Calculated properties

According to PBE0-D3(BJ)/SMD//B3LYP-D4, Si–O bond cleavage in SiF3-OSi(OH)3 (a cluster model of SiO2) by H2SO4 in aqueous solution (3 extra explicit H2O, [preassociated etchant] = 1 M, associative mechanism) (remark: this method missed its lab check; no saddle was found, so a constrained structure stands in for it) has a Gibbs energy of the first transition state relative to the separated reactants (Si-O forms, 25 °C) of 36.3 kJ/mol.
At the PBE0-D3(BJ)/SMD//B3LYP-D4 level, OH⁻-mediated Ge–Sn bond scission in the GeSn model cluster GeF3-SnH3 in water (microsolvated by 3 extra waters, 1 mol/L etchant, associative route) (remark: this method missed its lab check; no saddle was found, so a constrained structure stands in for it) shows a Gibbs energy of the first transition state relative to the separated reactants (Ge-O forms and H transfer, 25 °C) of 39.6 kJ/mol.